Calculated properties

With LAK on r²SCAN geometries, we obtain for an In atom (bonded to 5 O; 3.44 Å from the defect) at interstitial H (charge -1; as a hydroxyl; nearest metals In at 2.6 Å, In at 2.7 Å, In at 2.9 Å, In at 3.2 Å and In at 3.2 Å) in glassy In$_2$O$_3$ (remark: such values missed their lab check, which had only other elements; a learned potential made the glass; metals trap two of the electrons, and in HSE06 such forms are almost never as stable as charge +1; includes a lasting rearrangement of the glass) a ¹¹⁵In quadrupole coupling C_Q (eQV_zz/h) of 112 MHz.
With HSE06 on r²SCAN geometries, we obtain for an In atom (bonded to 5 O at 2.08 to 2.23 Å) in In-Zn-O in the amorphous phase (In:Zn at. ratio 2:1) (no defects, quench #8) (remark: such values missed their lab check, which had only other elements; a learned potential made the glass) a ¹¹⁵In quadrupole coupling C_Q (eQV_zz/h) of -162 MHz.
Calculations on an In atom (bonded to 6 O at 2.07 to 2.43 Å) in In-Ga-O in the amorphous phase (In:Ga at. ratio 3:1) (no defects, quench #5) with r2SCAN (remark: such values missed their lab check, which had only other elements; a learned potential made the glass) yield a ¹¹⁵In quadrupole coupling C_Q (eQV_zz/h) of 344 MHz and a η$_Q$ of 0.73.
With HSE06 on r²SCAN geometries, we obtain for an In atom (bonded to 6 O; 3.21 Å from the defect) at an O vacancy holding two H (charge 0; as two H on metals; the missing O was bonded to 2 In and 1 Ga; nearest metals Ga at 2.0 Å, In at 2.0 Å, In at 2.2 Å, Ga at 3.2 Å and Ga at 3.4 Å) in amorphous In-Ga-Zn oxide (In:Ga:Zn = 3:2:1) (remark: such values missed their lab check, which had only other elements; a learned potential made the glass) a ¹¹⁵In quadrupole coupling C_Q (eQV_zz/h) of -245 MHz.
Calculations on an In atom (bonded to 6 O; 3.35 Å from the defect) at an O vacancy (charge 0; the missing O was bonded to 3 In; nearest metals In at 1.7 Å, In at 2.0 Å, In at 2.2 Å, In at 3.2 Å and In at 3.3 Å) in In-Ga-O in the amorphous phase (In:Ga at. ratio 2:1) with HSE06 on r²SCAN geometries (remark: such values missed their lab check, which had only other elements; a learned potential made the glass) yield a ¹¹⁵In quadrupole coupling C_Q (eQV_zz/h) of 225 MHz.
Calculations on an In atom (bonded to 5 O; to 4 O without the defect; 2.72 Å from the defect) at interstitial H (charge +1; as a hydroxyl; nearest metals Zn at 2.5 Å, Ga at 2.5 Å, Zn at 2.5 Å, In at 2.7 Å and In at 2.7 Å) in a-InGaZnO (In:Ga:Zn = 2:1:2) with HSE06 on r²SCAN geometries (remark: such values missed their lab check, which had only other elements; a learned potential made the glass; includes a lasting rearrangement of the glass) yield a ¹¹⁵In quadrupole coupling C_Q (eQV_zz/h) of 248 MHz.
With HSE06 on r²SCAN geometries, we obtain for an In atom (bonded to 6 O; 3.45 Å from the defect) at an O vacancy (charge +2; the missing O was bonded to 3 In and 1 Zn; nearest metals In at 2.2 Å, In at 2.4 Å, Zn at 2.7 Å, In at 2.7 Å and Zn at 2.9 Å) in a-InGaZnO (In:Ga:Zn = 3:1:1) (remark: such values missed their lab check, which had only other elements; a learned potential made the glass) a ¹¹⁵In quadrupole coupling C_Q (eQV_zz/h) of -129 MHz.
Calculations on an In atom (bonded to 5 O; 3.72 Å from the defect) at an O vacancy (charge +2; the missing O was bonded to 3 In; nearest metals In at 1.9 Å, In at 2.1 Å, In at 3.0 Å, In at 3.6 Å and In at 3.7 Å) in In-Zn-O in the amorphous phase (In:Zn at. ratio 5:1) with HSE06 on r²SCAN geometries (remark: such values missed their lab check, which had only other elements; a learned potential made the glass; includes a lasting rearrangement of the glass) yield a ¹¹⁵In quadrupole coupling C_Q (eQV_zz/h) of 154 MHz.